{"formula": "LaCoSb2(100) surface", "sg": "P4/nmm", "case": "4.3 Å thin film", "xc": "PBEsol", "IP [eV]": 4.18}
{"formula": "Cd4ZnSeTe4(100) surface", "sg": "I-4m2", "case": "4.5 Å thin film", "xc": "optPBE-vdW", "IP [eV]": 5.51}
{"formula": "BeCdSn2As4", "sg": "I-4", "case": "(100) surface, 5.8 Å film", "xc": "PBEsol", "IP [eV]": 4.80}
{"formula": "Bi2O2BrI", "sg": "P4mm", "case": "2D sheet, 1 ML", "xc": "r2SCAN", "remark": "doubtful", "IP [eV]": 6.73}
{"formula": "KScSe2", "sg": "R3m", "case": "(11-20) surface, 13.8 Å film", "xc": "mBEEF", "IP [eV]": 4.70}
{"formula": "MgCd2ZnO4(010) surface", "sg": "C2/m", "case": "7.9 Å thin film", "xc": "HSE06", "IP [eV]": 5.28}
{"formula": "RbAuSeS2(010) surface", "sg": "C2/c", "case": "12.4 Å thin film", "xc": "PBEsol", "IP [eV]": 4.43}
{"formula": "Te2As2S", "sg": "P-1", "case": "2D sheet, layer count 2", "xc": "HSE06+D3(BJ)", "IP [eV]": 5.52}
{"formula": "RbVO3", "sg": "Pbcm", "case": "(010) surface, 22.6 Å film", "xc": "PBEsol", "IP [eV]": 6.21}
{"formula": "CsZnBr3(001) surface", "sg": "C2/m", "case": "11.6 Å thin film", "xc": "r2SCAN", "IP [eV]": 6.56}
{"formula": "TlHgCl3(001) surface", "sg": "Pnma", "case": "13.9 Å thin film", "xc": "HISS", "IP [eV]": 7.30}
{"formula": "PbPo", "sg": "Fm-3m", "case": "(001) surface, 13.1 Å film", "xc": "HSE06", "IP [eV]": 4.72}
{"formula": "CsLiCdO2", "sg": "P-1", "case": "(010) surface, 11.2 Å film", "xc": "r²SCAN+D4", "IP [eV]": 3.78}
{"formula": "K2CdSbH(100) surface", "sg": "P21/m", "case": "7.1 Å thin film", "xc": "r2SCAN", "IP [eV]": 2.03}
{"formula": "ordered PbSe0.5Te0.5(100) surface", "sg": "I41/amd", "case": "15.7 Å thin film", "xc": "LDA", "IP [eV]": 4.63}
{"formula": "titanium disulfide", "sg": "C2/m", "case": "2D sheet, layer count 2", "xc": "r2SCAN", "IP [eV]": 6.05}
{"formula": "magnesium orthogermanate(010) surface", "sg": "Pbam", "case": "18.0 Å thin film", "xc": "TASK", "IP [eV]": 6.47}
{"formula": "CsKPdH4(100) surface", "sg": "I-4m2", "case": "12.1 Å thin film", "xc": "r²SCAN+D3(BJ)-ATM", "IP [eV]": 4.47}
{"formula": "MgGaAs(100) surface", "sg": "C2", "case": "11.1 Å thin film", "xc": "HSE12", "IP [eV]": 4.63}
{"formula": "CuAlSTe(010) surface", "sg": "Cc", "case": "4.0 Å thin film", "xc": "HSE06", "IP [eV]": 6.12}
{"formula": "B4 magnesium sulfide(11-20) surface", "case": "10.1 Å thin film", "xc": "HSE06", "IP [eV]": 7.15}
{"formula": "YMoN3(110) surface", "sg": "P21/m", "case": "11.9 Å thin film", "xc": "LDA", "IP [eV]": 5.84}
{"formula": "Ga4NP3(11-20) surface", "sg": "P3m1", "case": "9.2 Å thin film", "xc": "vdW-DF2", "IP [eV]": 5.63}
{"formula": "SrAg2Te2(11-20) surface", "sg": "P-3m1", "case": "13.9 Å thin film", "xc": "PBEsol", "IP [eV]": 4.36}
{"formula": "ordered Ba0.5Sr0.5Te(11-20) surface", "sg": "R3m", "case": "9.4 Å thin film", "xc": "HISS", "IP [eV]": 4.91}
{"formula": "Mg2CdZn2S5(100) surface", "sg": "I-4m2", "case": "5.9 Å thin film", "xc": "r²SCAN+D3(BJ)-ATM", "IP [eV]": 6.14}
{"formula": "gallium monochloride", "sg": "C2/m", "case": "2D sheet, layer count 4", "xc": "r²SCAN+D4", "IP [eV]": 4.84}
{"formula": "zinc molybdate(001) surface", "sg": "P2/c", "case": "4.9 Å thin film", "xc": "PBEsol", "IP [eV]": 7.84}
{"formula": "lithium niobate-type magnesium titanate(11-20) surface", "case": "5.1 Å thin film", "xc": "LDA", "IP [eV]": 6.97}
{"formula": "KNa2CrO4(100) surface", "sg": "I-42m", "case": "5.7 Å thin film", "xc": "r2SCAN", "IP [eV]": 3.71}
{"formula": "ordered Si0.5Ge0.25Sn0.25(100) surface", "sg": "P2/m", "case": "6.7 Å thick hydrogen-passivated film", "xc": "r2SCAN", "IP [eV]": 4.44}
{"formula": "CdIn2GeAs4(100) surface", "sg": "I-42m", "case": "6.0 Å thin film", "xc": "HSE06", "IP [eV]": 5.16}